DFT results

According to GFN1-xTB (tight binding), ordered Ge0.75Si0.25 (space group P3m1, #156) (+2.4% isotropic strain within the (0001) plane) has a lowest optical phonon at the zone centre (negative if imaginary) of 45.77 cm⁻¹. According to DFT (PBE), rutile tin(IV) oxide (space group P4_2/mnm, #136) has a lowest optical phonon at the zone centre (negative if imaginary) of 110.0 cm⁻¹. According to PET-MAD-S 1.6 (machine-learned potential), Sr2NCl (space group R-3m) (-1.5% biaxial strain in the (0001) plane) has a lowest optical phonon at the zone centre (negative if imaginary) of 109.9 cm⁻¹. According to vdW-DF, BN (boron nitride) (space group P-6m2, #187) ((0001)-plane biaxial strain: +4.5%, cell clamped out of plane) has a lowest optical phonon at the zone centre (negative if imaginary) of 74.76 cm⁻¹. According to DFT (PBE), GeTiO4 (space group I4_1md, #109) has a lowest optical phonon at the zone centre (negative if imaginary) of -35.39 cm⁻¹. At the DFT-LDA level, Ga3P2As (space group P3m1, #156) (+2.25% [0001] uniaxial strain, lateral dimensions fixed) shows a lowest optical phonon at the zone centre (negative if imaginary) of 64.69 cm⁻¹. According to PET-OMat-S (machine-learned potential), HfGeSi2O8 (space group Pmmm) has a lowest optical phonon at the zone centre (negative if imaginary) of -106.2 cm⁻¹. According to DFT-LDA, scandium indium carbide (ScIn3C3) (space group P-6m2, #187) has a lowest optical phonon at the zone centre (negative if imaginary) of 50.44 cm⁻¹.